Calculated properties

Q: What does transition-state theory on rev-vdW-DF2//r2SCAN+rVV10 give for the reaction C8H17S* → C8H16 + SH* at a full inhibitor layer of 1-octanethiol (bound by OctSH → C8H17S* + ½ H2; 5.7 per nm²) on bare ruthenium(0001) (slab cell with a surface area of 1.57 nm²) (remark: r2SCAN+rVV10 missed its lab check on layers' densities and losses; with estimated vibrations)?
A: The Arrhenius activation energy of the forward reaction (250 °C) is 1.45 eV, the log10 of the rate constant of the forward reaction in s⁻¹ (250 °C) is -0.7, the log10 of the reverse rate constant in s⁻¹ (250 °C) is 10.1, the Arrhenius activation energy of desorption of the gaseous product (250 °C) is 1.06 eV and the log10 of the rate constant of desorption of the gaseous product in s⁻¹ (250 °C) is 8.1.

Q: What does transition-state theory on ωB97M-V//r2SCAN+rVV10 give for the reaction C4H9S* + H* → BuSH at a full inhibitor layer of butanethiol (bound by BuSH + OH* → C4H9S* + H2O; 3.8 per nm²) on hydroxylated m-HfO2(-111) (2.3 terminal OH/nm², 2.3 bridging OH/nm²) (slab cell with a surface area of 1.31 nm²) (remark: r2SCAN+rVV10 missed its lab check on layers' densities and losses; the saddle may be that of another motion)?
A: The Arrhenius activation energy of the forward reaction (250 °C) is 0.87 eV, the log10 of the rate constant of the forward reaction in s⁻¹ (250 °C) is 4.8 and the log10 of the reverse rate constant in s⁻¹ (250 °C) is 10.5.

Q: What does transition-state theory on rev-vdW-DF2//r2SCAN+rVV10 give for the reaction 2 PC6H6O3* → PC6H6O2* + PC6H5O3* + HO* at a full inhibitor layer of phenylphosphonic acid (bound by PhPO3H2 → PC6H6O3* + ½ H2; 4.5 per nm²) on pristine TiN(100) (slab cell with a surface area of 1.78 nm²) (remark: r2SCAN+rVV10 missed its lab check on layers' densities and losses; a higher saddle may lie on the way; other bonds change too; with estimated vibrations)?
A: The Arrhenius activation energy of the forward reaction (250 °C) is 1.74 eV, the log10 of the rate constant of the forward reaction in s⁻¹ (250 °C) is -2.5 and the log10 of the forward rate per site in s⁻¹, ignoring the reverse reaction (250 °C) is -2.5.

Task: estimate the transition-state theory on r2SCAN+rVV10 result for the reaction CH3O3S* → CH3O2S* + O* at a full inhibitor layer of methanesulfonic acid (bound by MeSO3H → CH3SO3* + ½ H2; 5.9 per nm²) on bare molybdenum(110) (slab cell with a surface area of 1.54 nm²) (remark: this method missed its lab check on layers' densities and losses; with estimated vibrations).
Answer: Arrhenius activation energy of the forward reaction (250 °C) 1.41 eV, log10 of the prefactor of the forward reaction in s⁻¹ (250 °C) 13.5, log10 of the rate constant of the forward reaction in s⁻¹ (250 °C) 0.0 and log10 of the forward rate per site in s⁻¹, ignoring the reverse reaction (250 °C) 0.0

Q: What does transition-state theory on rev-vdW-DF2//r2SCAN+rVV10 give for the reaction C5H7O2* + H* → Hacac at a full inhibitor layer of acetylacetone (enol) (bound by Hacac + OH* → C5H7O2* + H2O; 2.5 per nm²) on amorphous RuO2 film on Ru(0001) bearing 3.8 OH/nm² (model of the native oxide on Ru) (slab cell with a surface area of 1.57 nm²) (remark: r2SCAN+rVV10 missed its lab check on layers' densities and losses; a higher saddle may lie on the way; a structure isn't fully relaxed; its electronic state is in doubt; one patch of a glass that a learned potential made; other bonds change too)?
A: The Arrhenius activation energy of the forward reaction (250 °C) is 2.19 eV, the log10 of the rate constant of the forward reaction in s⁻¹ (250 °C) is -6.9 and the log10 of the reverse rate constant in s⁻¹ (250 °C) is 10.4.

Task: estimate the transition-state theory on rev-vdW-DF2//r2SCAN+rVV10 result for the reaction 2 PC6H6O3* → PC6H6O2* + PC6H5O3* + HO* at a full inhibitor layer of phenylphosphonic acid (bound by PhPO3H2 → PC6H6O3* + ½ H2; 4.7 per nm²) on bare copper(111) (slab cell with a surface area of 1.48 nm²) (remark: r2SCAN+rVV10 missed its lab check on layers' densities and losses; with estimated vibrations).
Answer: Arrhenius activation energy of the forward reaction (250 °C) 2.52 eV, log10 of the rate constant of the forward reaction in s⁻¹ (250 °C) -10.7 and log10 of the forward rate per site in s⁻¹, ignoring the reverse reaction (250 °C) -10.7

Q: What does transition-state theory on rev-vdW-DF2//r2SCAN+rVV10 give for the reaction C3H4F3S* → C3H4F3* + S* at a full inhibitor layer of CF3C2H4SH (bound by CF3C2H4SH → C3H4SF3* + ½ H2; 6.1 per nm²) on bare tungsten(110) (slab cell with a surface area of 1.48 nm²) (remark: r2SCAN+rVV10 missed its lab check on layers' densities and losses; the top and products are at different molecules of the layer; with estimated vibrations)?
A: The Arrhenius activation energy of the forward reaction (250 °C) is 0.48 eV, the log10 of the rate constant of the forward reaction in s⁻¹ (250 °C) is 8.4 and the log10 of the forward rate per site in s⁻¹, ignoring the reverse reaction (250 °C) is 8.4.